Computed values

Formula; System; Functional; Ground state multiplicity M
gaseous Mn(iPr-amd)⁻; anion of: (N,N'-diisopropylacetamidinato)manganese; ωB97M-V//ωB97X-D3(BJ); 6
gaseous RhFCl2; name: dichlorofluororhodium; ωB97M-V//ωB97X-D3(BJ); 3